{"formula": "third transition state in the aqueous oxidation of the Ge-Si bond of Ge(SiH3)(OH)2-SiH3 (a cluster model of SiGe) by HO2⁻", "case": "no further explicit waters, etchant at 1 mol/L, multistep oxidation; at this point: Ge-O forms and O-O breaks", "xc": "ωB97M-V/SMD//B3LYP-D4", "IAO partial charge of the central Ge [e]": 0.39, "IAO partial charge of the leaving silicon atom [e]": 1.03, "forming-bond Ge–O Wiberg index": 0.12}
{"formula": "cyclo[CH₂CH₂CH₂CH₂CH₂CH₂]* → cyclo[CH₂CH₂CH₂CH₂CH₂CH]* + H* on Ir(111)", "xc": "harmonic transition-state theory on rev-vdW-DF2", "remark": "this method missed its lab check on barriers", "log10 of the rate constant of the forward reaction in s⁻¹ at 200 °C": 7.1, "log10 of the rate constant of the forward reaction in s⁻¹ at 300 °C": 8.2, "log10 of the rate constant of the forward reaction in s⁻¹ at 400 °C": 8.9, "lg(k_rev/s⁻¹) at 300 °C, site-normalised, unit coverages": 7.0, "reactive sticking coefficient at 300 °C (log10)": -1.0}
{"formula": "alpha-Al₂O₃", "case": "tantalum at the aluminum position", "xc": "DFT-HSE06", "remark": "spin-orbit coupling matters here, and is left out; less sure for a partly filled d or f shell; the host's gap may be too narrow", "ε(1-/2-) − Ev [eV]": 7.72, "Ec − ε(1-/2-) [eV]": 0.39}
{"formula": "Sc₅Re₂C₇", "sg": "Cmmm, No. 65", "case": "r²SCAN meta-GGA geometry, axes labelled b, a, c from longest to shortest", "xc": "PBEsol + Boltzmann transport with a constant mean free path", "remark": "not checked against measurements", "transverse orbital magnetoresistance Δρ/ρ at Bλ = 100 T nm (averaged over three axes) [%]": 1.9, "transverse orbital magnetoresistance Δρ/ρ at Bλ = 1000 T nm (averaged over three axes) [%]": 54, "orbital LMR at B × MFP = 100 T nm (mean of three axes) [%]": 0.97, "orbital LMR at B × MFP = 1000 T nm (mean of three axes) [%]": 19}
{"formula": "the gas-phase ion-pair formation e⁻ + BH3(PH3) → BH2(PH3)⁺ + H⁻ + e⁻", "xc": "B2GP-PLYP-D3(BJ)//ωB97X-D3(BJ)", "remark": "not checked against measurements", "thermochemical reaction threshold ΔE(0 K) [eV]": 9.90}
{"formula": "amorphous In-Ga-Zn-O (In:Ga:Zn = 2:2:1)", "case": "Ga atom (bonded to 4 O; 2.49 Å from the defect) at interstitial H (charge +1; as a hydroxyl; nearest metals Ga at 2.3 Å, Ga at 2.5 Å, Ga at 2.5 Å, In at 2.6 Å and Zn at 3.0 Å)", "xc": "DFT-r2SCAN", "remark": "such values missed their lab check; a learned potential made the glass", "⁷¹Ga quadrupole coupling constant (C_Q) [MHz]": 12.1, "ηQ": 0.52}
{"formula": "hydrogenation of the surface acac ligand to Hacac* by HCOOH*, leaving HCOO*, on Mo(111)", "case": "Hacac: acetylacetone (enol), acac: acetylacetonate", "xc": "optB88-vdW//rev-vdW-DF2", "remark": "not checked against measurements", "ΔE of reaction with adsorbates at infinite separation [eV]": 0.00}
{"formula": "the reaction AlCl3F* → AlCl3* + F* on Al/Rh-terminated RhAl(110)", "xc": "rev-vdW-DF2", "remark": "this method missed its lab check; only an estimate, as no saddle converged", "activation energy (Ea) relative to the adsorbed reactant state [eV]": 1.27}
{"formula": "Si-N cleavage reaction in the SiN_x wet etch by aqueous NH₃ (model cluster Si(OH)₃-NHSiH₃)", "case": "microsolvated by 3 extra waters, 1 mol/L etchant, associative route", "xc": "ωB97M-V/SMD//B3LYP-D4", "remark": "this method missed its lab check", "electronic energy of INT3 (adduct) relative to the separated reactants [kJ mol⁻¹]": -31.0, "Eel(TS4, Si–N cleavage) − Eel(separated reactants) [kJ mol⁻¹]": -13.9, "electronic energy of the post-reaction complex with respect to the separated reactants [kJ mol⁻¹]": -34.1}
{"formula": "CH₃NCO(ads) on Cu(111)", "xc": "rev-vdW-DF2", "remark": "this method missed its lab check", "binding energy to the surface (negative if bound) [eV]": -0.41, "formation energy with CH₄(g), NH₃(g), H₂O(g) and H₂(g) as reference species [eV]": 3.28}
{"formula": "CHC/MoSi₂(110) adlayer (tetragonal, Mo/Si-terminated substrate)", "case": "A = 1.25 nm²", "xc": "rev-vdW-DF2", "φ (coverage 0.8 nm⁻²) [eV]": 4.44, "average QTAIM (Bader) charge per adsorbate at 0.8 nm⁻² [e]": -1.71, "φ (coverage 3.2 nm⁻²) [eV]": 4.24, "average QTAIM (Bader) charge per adsorbate at 3.2 nm⁻² [e]": -1.58}
{"formula": "h-BN", "sg": "P63/mmc", "case": "interstitial Pt", "xc": "DFT-HSE06", "remark": "a lower state may be missing; spin-orbit coupling matters here, and is left out; less sure for a partly filled d or f shell; a charge may not be stable; the host's gap may be too narrow; this method missed its lab check", "ε(2+/1+) − Ev [eV]": 0.23, "Ec − ε(2+/1+) [eV]": 5.29}
{"formula": "Ag adatom on freestanding 1H-MoS₂ (monolayer, ε = 6% biaxial tension) with one S vacancy on each side, nearest to each other", "xc": "r2SCAN+rVV10", "remark": "not checked against measurements; leaving the opening costs more", "penetration barrier through the sheet from the landing site [eV]": 0.82}
{"formula": "surface reaction Ti(C₂H₅)F₃* → Ti(C₂H₄)F₃* + H* on the Al-terminated γ-TiAl(110) surface", "xc": "optB88-vdW//rev-vdW-DF2", "remark": "the same calculation in rev-vdW-DF2 missed its lab check; the barrier may be too low, as DFT didn't follow the whole path", "activation energy (Ea) relative to the adsorbed reactant state [eV]": 0.74}
{"formula": "bare ruthenium(0001)", "case": "reaction HfCp(NMe2)3 → C11H22HfN3* + H* (by C-H scission; HfCp(NMe2)3 = (cyclopentadienyl)tris(dimethylamido)hafnium) at a full inhibitor layer of (dimethylamino)trimethylsilane (bound by SiMe3(NMe2) → SiC5H14N* + ½ H2; 1.9 per nm²), less one molecule per cell,, 1.57 nm² supercell, gas pressure 10 Pa", "xc": "transition-state theory on optB88-vdW//r2SCAN+rVV10", "remark": "not checked against measurements; assumes that the H is carried off; with estimated vibrations", "log10 of net reaction events per site per second at 150 °C, disregarding competing reactions": 4.1, "log10 of net reaction events per site per second at 250 °C, disregarding competing reactions": 4.1, "log10 of net reaction events per site per second at 350 °C, disregarding competing reactions": 4.0}
{"formula": "gaseous PO(OMe)", "case": "name: methoxooxophosphorus", "xc": "binary-encounter-Bethe (BEB) theory on Hartree-Fock orbitals with an ωB97M-V threshold", "remark": "not checked against measurements", "total electron-impact ionization cross section at 12 eV [Å²]": 0.113, "total electron-impact ionization cross section at 15 eV [Å²]": 0.587, "total electron-impact ionization cross section at 20 eV [Å²]": 2.06, "total electron-impact ionization cross section at 30 eV [Å²]": 4.69, "total electron-impact ionization cross section at 50 eV [Å²]": 7.17, "total electron-impact ionization cross section at 70 eV [Å²]": 7.93}
{"formula": "beta-Ga2O3", "sg": "C2/m", "case": "interstitial O next to interstitial O, charge 0, on the O site with 3 Ga at 1.84 to 1.94 Å, atom: O with 1 O at 1.47 Å and 3 Ga at 1.93 to 2.24 Å, bonded to the defect's own O", "xc": "HSE06 ΔSCF on r2SCAN geometries", "remark": "such values missed their lab check", "O 1s XPS chemical shift vs. the equivalent site in the defect-free crystal [eV]": 1.92, "O 1s XPS chemical shift vs. the mean of all oxygen sites in the defect-free crystal [eV]": 1.69}
{"formula": "α-PbO2-type TiO2 with 3 Ga for Ti and 3 Ta for Ti in 8 formula units", "case": "one quasi-random cell, stress-free", "xc": "DFT (LDA)", "remark": "the same calculation in r2SCAN+rVV10 missed its lab check; these methods wrongly put other TiO2 phases below rutile; the α-PbO2-type cell's phonons weren't tested", "E_rel (rutile reference) [meV per formula unit]": -20.2}
{"formula": "β-Si3N4", "sg": "P63/m", "case": "interstitial Cr, in the lowest form on its migration path", "xc": "DFT-HSE06", "remark": "the supercell may bias an open shell's anisotropy; not checked against measurements", "lowest principal elastic dipole moment at charge +2 and EF = Ev (positive sign: defect expands the lattice) [eV]": 0.3, "intermediate principal value of the elastic dipole tensor (positive = expansive) for charge state +2, Fermi level at the VBM [eV]": 0.8, "highest principal component of the elastic dipole tensor, P_max (charge state +2, Fermi level at the valence band maximum, positive for expansion of the host) [eV]": 9.9}
{"formula": "EI fragmentation SnH₂(NH₂) + e⁻ → [NH₂]⁺ + SnH₂ + 2e⁻ (gas phase)", "xc": "ωB97M-V//ωB97X-D3(BJ)", "remark": "not checked against measurements", "thermochemical reaction threshold ΔE(0 K) [eV]": 13.19}
{"formula": "amorphous In-Ga-Zn oxide (In:Ga:Zn = 5:1:3)", "case": "O atom (neighbours Ga at 1.88 Å (which has 3 O), Ga at 1.91 Å (4 O), Zn at 2.10 Å (5 O), In at 2.33 Å (5 O); 2.9 Å from the defect) at an O vacancy (charge +1; the missing O was bonded to 1 Ga and 2 Zn; nearest metals Ga at 1.8 Å, Zn at 2.0 Å, Zn at 2.2 Å, In at 2.9 Å and Ga at 3.4 Å)", "xc": "HSE06 on r2SCAN geometries", "remark": "a learned potential made the glass; this form is never the stable one in HSE06", "local s spin magnetization inside the PAW sphere [electrons]": 0.004, "np↑ − np↓ within the atomic PAW sphere [electrons]": 0.035}
{"formula": "isolated neutral Al–Ga diatomic system", "case": "energetically lowest electronic state obtained", "xc": "scalar-relativistic r2SCAN", "highest occupied molecular orbital energy at a separation of 1.8 Å [eV]": -5.19, "highest occupied molecular orbital energy at a separation of 2 Å [eV]": -4.86, "highest occupied molecular orbital energy at a separation of 2.2 Å [eV]": -4.58}
{"formula": "amorphous InGaZnO₄ generated with a cooling rate of 3 K/ps", "case": "O atom (bonded to 2 In, 1 Ga and 1 Zn; 3.06 Å from the defect) at interstitial H (charge +1; as a hydroxyl; nearest metals Zn at 2.4 Å, In at 2.6 Å, In at 2.7 Å, In at 2.8 Å and In at 2.8 Å)", "xc": "DFT-r2SCAN", "remark": "not checked against measurements; a learned potential made the glass; without the cell's charged background, about 0.2 eV higher per unit of positive charge; with the core hole its sign may differ", "ΔEB(O 1s, initial state) with respect to the pristine-film O average [eV]": 0.16, "initial-state contribution to the O 1s binding energy shift, referenced to the same atom with no defect present [eV]": 0.07}
{"formula": "[Ti(C₅H₇NO₄)(OH)₂(H₂O)] in water", "case": "distorted octahedral, singlet, ligand bound by 1 amine N and 2 carboxyl O; ligand, in any protonation state: L-glutamate", "xc": "B3LYP-D4/C-PCM with no outer waters", "r(Ti–O_carboxyl) [Å]": 1.980, "Ti-N(amino) bond length [Å]": 2.271, "shortest Ti–OH bond length [Å]": 1.813, "length of the longest titanium–hydroxide bond [Å]": 1.823, "Ti–Ow bond distance [Å]": 2.125}